First-principles data

Formula  Space group  Case  Functional  Remark  Result
gaseous HfOCl2⁻  -  doublet, anion of: dichlorooxohafnium  ωB97X-D3(BJ)  -  Hf partial atomic charge (Hirshfeld) 0.29 e; O partial atomic charge (Hirshfeld) -0.58 e; partial charge per Cl atom (Hirshfeld) -0.35 e; Hirshfeld spin density on Hf 0.94; Hirshfeld spin density on O 0.00; Hirshfeld spin density on each chlorine atom 0.03
F interstitial in amorphous InGaZnO4 (cooling rate 270 K/ps)  -  Fermi level at the conduction band minimum, against ½F2  HSE06 (relaxed in HSE06)  a learned potential made the glass; not checked against measurements  standard deviation of the formation energy over sites, charge state -1 0.26 eV
beta-Si3N4  P63/m  B on Si's site, charge 0, spin 1/2, about Cs symmetry, nucleus: Si with 4 N at 1.73 to 1.76 Å, 3.25 Å from the atom with the most spin, mean of 2 alike  HSE06 hybrid DFT  the isotropic part lacks core polarization  ²⁹Si principal hyperfine coupling constant (smallest in magnitude) 3.37 MHz; middle principal silicon-29 HFC value by magnitude 4.86 MHz; ²⁹Si principal hyperfine coupling constant of largest magnitude 4.99 MHz
α-GaN  -  Ga_N, net spin 2 μB at charge 0 and 1 μB at charge -1  HISS  such values missed their lab check  vertical photoluminescence energy for electron capture at charge 0 0.42 eV; vertical optical ionization energy, electron to the conduction band, initial charge state -1 1.60 eV; vertical luminescence energy for valence-band hole capture, initial defect charge -1 2.46 eV; Franck-Condon photoionization energy for hole release from charge 0 3.64 eV
removal of one hydrogen atom from an isolated CHFBrI molecule to leave CFBrI  -  -  B2GP-PLYP-D3(BJ)//ωB97X-D3(BJ)  not checked against measurements  bond cleavage energy at 0 K 3.96 eV
gas-phase reaction Cr(CO)5(py) → Cr(CO)4(py) + CO  -  py: pyridine  ωB97M-V//PBE0-D3(BJ)  this method missed its lab check  bond dissociation enthalpy, ΔH_298 143.1 kJ mol⁻¹; Gibbs free energy change of the reaction at 298 K and 1 bar 91 kJ mol⁻¹; Gibbs free energy change of the reaction at 500 K and 1 bar 55 kJ mol⁻¹; Gibbs free energy change of the reaction at 700 K and 1 bar 20 kJ mol⁻¹
an isolated pair of neutral He and Cu atoms  -  lowest electronic state found, spin-unrestricted  scalar-relativistic r2SCAN  -  total spin squared ⟨S²⟩ at an interatomic distance of 0.6 Å 0.75; total spin squared ⟨S²⟩ at an interatomic distance of 0.7 Å 0.75; total spin squared ⟨S²⟩ at an interatomic distance of 0.8 Å 0.75; total spin squared ⟨S²⟩ at an interatomic distance of 0.9 Å 0.75; total spin squared ⟨S²⟩ at an interatomic distance of 1 Å 0.75; total spin squared ⟨S²⟩ at an interatomic distance of 1.1 Å 0.75
fluorinated rutile SnO2(110) (9.3 F/nm²)  -  reaction Sn* + 4 F* + H2(g) → Sn vacancy + SnHF3(g) + HF(g) at a top Sn atom (originally bonded to 5 O and 1 F), 1.29 nm² cell  HSE06-D3(BJ)//r2SCAN+rVV10  r2SCAN+rVV10 missed its lab check on which materials etch; sensitive to the slab's thickness  ΔE_overall per atom removed 5.67 eV